Simulation summary

When monoclinic Ti5VN6 (C2/m, #12) is calculated with r²SCAN, the formation energy per atom is -1.83 eV/atom.
We ran r²SCAN on Sr2Pt3 (Immm) and found that its formation energy per atom is -0.93 eV/atom.
When tetragonal ordered LaNi2In0.5Ga1.5 (P-4m2, #115) is calculated with r²SCAN, the formation energy per atom is -0.52 eV/atom.
We ran r²SCAN on orthorhombic Pt3AgZn4 (Pmmm, #47) and found that its formation energy per atom is -0.46 eV/atom.
We ran r²SCAN on cubic Fr2HoAgF6 (Fm-3m, #225) and found that its formation energy per atom is -3.21 eV/atom.
When NiTeSe3 (C2/m) is calculated with r²SCAN, the formation energy per atom is -0.07 eV/atom.
When tetragonal Ta2Ni9Ge (P4/mmm, #123) is calculated with r²SCAN, the formation energy per atom is -0.26 eV/atom.
When trigonal LiCeMg2Ge2 (P-3m1, #164) is calculated with r²SCAN, the formation energy per atom is -0.61 eV/atom.
We ran r²SCAN on tetragonal Sc5Ag4Al (P4/mmm, #123) and found that its formation energy per atom is -0.31 eV/atom.
When monoclinic Mn2Pd8Te (C2/m, #12) is calculated with r²SCAN, the formation energy per atom is -0.33 eV/atom.
We ran r2SCAN+rVV10 on orthorhombic EuInI3 (Cmcm, #63) and found that its formation energy per atom is -1.30 eV/atom.
When trigonal Ba2H2Se (P-3m1, #164) is calculated with r2SCAN+rVV10, the formation energy per atom is -1.31 eV/atom.
When orthorhombic MgHfO3 (Pnma, #62) is calculated with r²SCAN, the formation energy per atom is -3.36 eV/atom.
When monoclinic Li3YBi2Se6 (C2/m, #12) is calculated with r²SCAN, the formation energy per atom is -1.20 eV/atom.
We ran r2SCAN+rVV10 on orthorhombic ordered Sr0.75Ca0.25Po (Cmmm, #65) and found that its formation energy per atom is -1.72 eV/atom.
When monoclinic Rb2HPO4·2H2O (P2_1/c, #14) is calculated with r²SCAN, the formation energy per atom is -1.72 eV/atom.